Computed values

formula, case, functional, remark, ferroelectric modulation of the electron barrier height (polarisation away from minus towards the electrode) [eV]
shorted metal-ferroelectric-metal structure of Pca2_1 HfO2(001) with Ti-terminated TiN(111) as top and bottom electrodes, "8 cation planes thick, rock-salt TiN strained to fit the film, abrupt single-domain model, polarization counted from cubic fluorite, with 1/2 O removed and 1/2 N added for each outermost cation at its top interface, at the bottom electrode", PBEsol with a finer k-mesh on r2SCAN+rVV10 geometries, "the same calculation in r2SCAN+rVV10 missed its lab check; a band edge is near the Fermi level in r2SCAN+rVV10, so carriers may spill into the film; electrons in the film probably pin an interface's barrier; includes any change in the interface's bonding", -0.22